crystal & symmetry & system & theory & remark & result \\
\hline
short-circuited Ru(0001)/HfO2(111)/Ru(0001) capacitor with a polar Pca2_1 film & - & 6 cation planes thick, hcp Ru strained to fit the film, abrupt single-domain model, polarization counted from cubic fluorite, with 1/2 F added for each outermost cation at its top interface, polarized away from the top interface & PBEsol on r2SCAN+rVV10 geometries & not checked against measurements & out-of-plane electric field in the film (negative when opposite to the polarization) -1.6 MV/cm \\
the aqueous half-reaction [Ru(C2H6O7P2)(H2O)4]⁺ + e⁻ ⇌ [Ru(C2H6O7P2)(H2O)4] & - & ligand, in any protonation state: 1-hydroxyethane-1,1-diphosphonate & ωB97M-V/SMD//B3LYP-D4 with 12 explicit outer waters & the method's mean absolute error on like measurements is 0.19 V & standard reduction potential vs. SHE 0.16 V \\
diamond cubic Si & Fd-3m & Se on Si's site next to interstitial F, in its lowest form at each charge & DD-r2SCAN & - & V_rel (q = 0) 14.9 Å³; biaxial strain coefficient of the defect formation energy ((001) plane, tensile positive), lowest value over all orientations, charge state 0 -123 meV/%; largest (most positive or least negative) strain derivative of the formation energy among defect orientations, (001) biaxial tension, q = 0 -103 meV/%; dE_f/dε for uniaxial stress ∥ [110] (ε > 0 in tension, q = 0, min. over orientations) -119 meV/%; strain derivative of the defect formation energy for uniaxial stress along [110] (tensile strain positive), charge state 0, maximum over defect orientations 4 meV/% \\
In3AlAs4 & P-43m, #215 & Pt at the Al position (Pt_Al), chemically ordered alloy & G0W0 from r2SCAN + r2SCAN+rVV10 relaxation energies & spin-orbit coupling matters here, and is left out; less sure for a partly filled d or f shell; a charge may not be stable; a lower state may be missing; not converged with the cell's size; not checked against measurements & E(+/2+) - E_VBM 0.21 eV \\
GaP & - & Ti at the Ga position (Ti_Ga), charge +1, atom: Ga with 4 P at 2.35 to 2.39 Å, 3.9 Å from the defect & HSE06 ΔSCF on r2SCAN geometries & such values missed their lab check, which had only other elements; one k-point can split like atoms by about 0.3 eV & binding-energy shift of the Ga 2p photoemission peak from its position in the defect-free material 0.33 eV \\
bare Ti(0001) & - & adsorbed product of the step H2O → OH* + H* (H2O dissociates at a bond to H), coverage 0.84 per nm² & r2SCAN on r2SCAN+rVV10 geometries & the product may have lower forms & surface work function in the presence of the adsorbate 4.17 eV \\
Re & P63/mmc & interstitial N, under 1 bar each of NH3 and H2, if no compound forms & r2SCAN+rVV10 on rescaled r2SCAN geometries & the same calculation in r2SCAN missed its lab check on heats of solution & log₁₀ ceq (dissolved N atoms per host atom, T = 100 °C) -8.8; log₁₀ ceq (dissolved N atoms per host atom, T = 400 °C) -4.4; log₁₀ ceq (dissolved N atoms per host atom, T = 800 °C) -2.2 \\
gaseous Ni(SiHCl2)(tmeda)Cl & - & tmeda: tetramethylethylenediamine & PBE0-D3(BJ)//ωB97X-D3(BJ) & - & singlet–triplet gap (ET − ES) 5.2 kJ mol⁻¹ \\
Ge & - & Al–In complex (Al_Ge–In_Ge), spin state with total moment 0 μB for defect charge 0 and 1 μB for defect charge -1 & DD-r2SCAN & the pair isn't bound at some charges; such values missed their lab check & Franck–Condon relaxation energy in charge state 0 after a vertical transition from charge state -1 0.02 eV; Huang–Rhys factor in charge state 0, starting from the geometry of charge state -1 1.4; energy of the effective phonon mode at charge 0, 1D configuration coordinate for the 0/-1 transition 15 meV; Franck–Condon relaxation energy in charge state -1 after a vertical transition from charge state 0 0.09 eV; Huang–Rhys factor in charge state -1, starting from the geometry of charge state 0 4.4; energy of the effective phonon mode at charge -1, 1D configuration coordinate for the 0/-1 transition 19 meV \\
beta-Ga2O3 & - & Ca–vacancy complex (Ca_Ga–V_Ga), on Ga bonded to 4 O at 1.84 Å on average and Ga bonded to 6 O at 2.00 Å on average, magnetization 1 μB per cell at charge +1 and 2 μB per cell at charge 0 & DD-r2SCAN & the same atoms are lower as another defect; the spin is unsure; may be a broken-symmetry spin state; the carrier's state changes on the way, so the curve is extrapolated; from an extrapolated curve; such barriers missed their lab check, and real ones can be far lower & classical electron capture barrier at charge +1 from the configuration coordinate diagram 0.91 eV \\
O-vacancy defect close to the Al2O3 (amorphous)/ZnO(11-20) heterointerface & - & z = 1.3 Å into a-Al2O3 (z = 0 at interface 2), bonding neighbors: 2 Al, 1 Zn & HSE06 & one site in one model; one charge is only metastable; a lower structure may be missing; this method missed its lab check; includes rebonding & mass-weighted structural difference between the equilibrium geometries in charge states +2 and 0 8.6 amu^½ Å \\
one F atom replacing one O atom in a-InGaZnO4 cooled at a rate of 270 K ps⁻¹ & - & parent site O, CN = 3: Ga (1.82 Å), In (2.13 Å), In (2.18 Å) & r2SCAN & a learned potential made the glass; not checked against measurements; one site in one model & Fermi level, counted upwards from the conduction band minimum, at which the ion takes two electrons and parts into a neutral O vacancy and a distant ion (charge +1) 0.63 eV \\